tetragonal ordered TiIn0.5Al0.5 in P4/mmm (+1.6% (100) biaxial strain) was studied in DFT-LDA, where its calculated band gap equals 0.00 eV.
Within DFT (PBEsol), tetragonal IrLaAs in I41md is found to have a volume of 21.6 Å³ per atom.
monoclinic CdLi2SiSe3Te in Cm (pressure: 0.5 GPa) was studied in SevenNet-l3i5 (machine-learned potential), where its bulk modulus equals 33 GPa.
Within HSE06+BSE, rhombohedral TaKF6 in R-3m is found to have a binding energy of the lowest direct exciton of 4.255 eV, an energy of the lowest bright exciton of 4.709 eV, a reflectance at 589 nm of 4.002 % and a refractive index at 589 nm of 1.500.